Calculated properties

## MoO on Mo(110) with 10.7 preadsorbed O atoms per nm², supercell area of 1.12 nm²
rev-vdW-DF2 results
remark: the layer rearranges into a higher form than its reference, and a lower one may exist; an adsorbed state may be short-lived; the layer has a lower arrangement that the search missed
net Bader charge of the adsorbate: -0.53 e
work function change upon adsorption, ΔΦ: -0.44 eV
highest harmonic wavenumber of the adsorbate: 532 cm⁻¹

## adsorbed N atom on Ru(0001)
rev-vdW-DF2 results
net Bader charge of the adsorbate: -0.87 e
adsorbate-induced work function change, one adsorbate per 1.02 nm²: 0.06 eV
highest harmonic wavenumber of the adsorbate: 534 cm⁻¹